4H-SiC, boron-magnesium pair (B_Si–Mg_Si), both defects at cubic (k) sites of the Si sublattice, net magnetic moment 1 μB at q = -2 and 0 μB at q = -3, not the lowest-energy form but a metastable one at q = -3; HSE06 + one-dimensional multiphonon theory (remark: the pair isn't bound at some charges; such values missed their lab check badly, and real capture can be far faster); direct non-radiative multiphonon capture cross-section for electrons at 300 K, defect initially in charge state -2: 1.3e-20 cm²; direct non-radiative multiphonon capture cross-section for electrons at 150 K, defect initially in charge state -2: 9.3e-22 cm²; direct non-radiative multiphonon capture cross-section for electrons at 450 K, defect initially in charge state -2: 5.3e-20 cm²; Cn (300 K, direct multiphonon capture, defect charge q = -2 before capture): 2.5e-13 cm³/s; Eσ for electron capture near 300 K, initial charge state q = -2: 0.09 eV
β-Si3N4 (space group P63/m), Al on Si's site next to C on Si's site, net spin 1 μB at charge 0 and 0 μB at charge -1, in a metastable form at charge 0; DD-r2SCAN + one-dimensional multiphonon theory with HSE06 coupling (remark: from an extrapolated curve; near or past the s-wave limit, so it only shows fast capture; such values missed their lab check badly, and real capture can be far faster); direct nonradiative multiphonon hole capture cross section at T = 300 K, initial charge state -1: 4.4e-14 cm²
monoclinic HfO2 (space group P21/c), Sn on Hf's site next to interstitial H, net spin 1 μB at charge 0 and 0 μB at charge -1, in a metastable form at charge -1; r2SCAN + one-dimensional multiphonon theory with HSE06 coupling (remark: one charge is never the lowest (negative U); the host also self-traps holes; other routes probably dominate; such values missed their lab check badly, and real capture can be far faster); direct nonradiative multiphonon hole capture cross section at T = 300 K, initial charge state -1: 1.1e-24 cm²
anatase (TiO2), iron dopant on a titanium site (Fe_Ti), spin magnetic moments of 4 and 5 μB in charge states 0 and -1, respectively; DD-r2SCAN + one-dimensional multiphonon theory with HSE06 coupling (remark: the host also self-traps holes; from an extrapolated curve; other routes probably dominate; such values missed their lab check badly, and real capture can be far faster); direct nonradiative multiphonon hole capture cross section at T = 300 K, initial charge state -1: 5.3e-17 cm²
monoclinic Ga2O3, molybdenum dopant on a gallium site (Mo_Ga), Ga site, CN = 6 (O), d_avg = 2.00 Å, M = 1 μB (q = +2), 2 μB (q = +1); HISS + one-dimensional multiphonon theory with HSE06 coupling (remark: the carrier changes its orbital on the way; from an extrapolated curve; other routes probably dominate; depends on where the coupling is taken; such values missed their lab check badly, and real capture can be far faster); direct non-radiative multiphonon capture cross-section for electrons at 300 K, defect initially in charge state +2: 3.2e-21 cm²
Si, gold-selenium pair (Au_Si–Se_Si), spin magnetic moments of 1 and 0 μB in charge states 0 and -1, respectively; r2SCAN + one-dimensional multiphonon theory with HSE06 coupling (remark: the carrier changes its orbital on the way; such values missed their lab check badly, and real capture can be far faster); direct non-radiative multiphonon capture cross-section for electrons at 300 K, defect initially in charge state 0: 3.1e-16 cm²
wurtzite ZnO (space group P63mc), Sn on Zn's site next to interstitial H, net spin 0 μB at charge +3 and 1 μB at charge +2, in a metastable form at charge +3; DD-r2SCAN + one-dimensional multiphonon theory with HSE06 coupling (remark: one charge is never the lowest (negative U); the pair isn't bound at some charges; one vibration describes it poorly; from an extrapolated curve; near or past the s-wave limit, so it only shows fast capture; such values missed their lab check badly, and real capture can be far faster); direct non-radiative multiphonon capture cross-section for electrons at 300 K, defect initially in charge state +3: 2.8e-12 cm²
wurtzite GaN (space group P63mc), Al on Ga's site next to a vacancy of Ga, net spin 2 μB at charge -1 and 1 μB at charge -2; r2SCAN + one-dimensional multiphonon theory with HSE06 coupling (remark: the carrier moves to other atoms on the way, and a lower barrier may exist; such values missed their lab check badly, and real capture can be far faster); direct non-radiative multiphonon capture cross-section for electrons at 300 K, defect initially in charge state -1: 7.2e-22 cm²